Computed values

Compound	Symmetry	Theory	Result
Pt2O5Se	P21/m	r2SCAN+rVV10	density 8.86 g/cm³; energy relative to competing phases 84 meV per atom; cohesive energy of the solid 4.25 eV per atom
Rh2BaGe2As4	Pc	r²SCAN	density 6.55 g/cm³; energy relative to competing phases 168 meV per atom; cohesive energy of the solid 4.06 eV per atom; density of states at the Fermi level 0.03 per eV per atom
Li2MoTe3	C2/m	r²SCAN	density 5.87 g/cm³; energy relative to competing phases 188 meV per atom; cohesive energy of the solid 3.16 eV per atom; density of states at the Fermi level 0.27 per eV per atom
Cu2Fe4YCa2Ge6	I4/mmm	r²SCAN	density 6.22 g/cm³; energy relative to competing phases 45 meV per atom; cohesive energy of the solid 4.25 eV per atom; density of states at the Fermi level 0.54 per eV per atom
Ge2MoN4	P63/mmc	r²SCAN	density 6.15 g/cm³; energy relative to competing phases -51 meV per atom; cohesive energy of the solid 5.00 eV per atom
CaSc2Ni	P21/m	r²SCAN	density 3.15 g/cm³; energy relative to competing phases 18 meV per atom; cohesive energy of the solid 3.93 eV per atom; density of states at the Fermi level 0.92 per eV per atom
IrMg2O4	Pbam	r²SCAN	density 6.85 g/cm³; energy relative to competing phases 113 meV per atom; cohesive energy of the solid 5.12 eV per atom; density of states at the Fermi level 0.16 per eV per atom
FePd6Au	P4/mmm	r²SCAN	density 12.36 g/cm³; energy relative to competing phases 4 meV per atom; cohesive energy of the solid 4.21 eV per atom; density of states at the Fermi level 0.77 per eV per atom
Al3Mn13Ti8	C2/m	r²SCAN	density 5.68 g/cm³; cohesive energy of the solid 3.94 eV per atom; density of states at the Fermi level 0.76 per eV per atom
AgMoAsS	P-3m1	r2SCAN+rVV10	density 6.94 g/cm³; cohesive energy of the solid 4.22 eV per atom
Be2TeSe	I-42d	r2SCAN+rVV10	density 4.75 g/cm³; energy relative to competing phases 27 meV per atom; cohesive energy of the solid 3.92 eV per atom
Ag3Sc2Ge3	Imma	r²SCAN	density 7.18 g/cm³; energy relative to competing phases 46 meV per atom; cohesive energy of the solid 3.94 eV per atom; density of states at the Fermi level 0.42 per eV per atom
CaB2TeO6	P-31c	r²SCAN	density 4.00 g/cm³; energy relative to competing phases 121 meV per atom; cohesive energy of the solid 5.64 eV per atom
Si3O5NH	Cm	r2SCAN+rVV10	density 1.84 g/cm³; energy relative to competing phases 36 meV per atom; cohesive energy of the solid 6.05 eV per atom
Sc2LaN3	P1	r²SCAN	density 5.33 g/cm³; energy relative to competing phases 91 meV per atom; cohesive energy of the solid 6.26 eV per atom
MnCd2O4	I4/mmm	r²SCAN	density 7.22 g/cm³; energy relative to competing phases 166 meV per atom; cohesive energy of the solid 3.85 eV per atom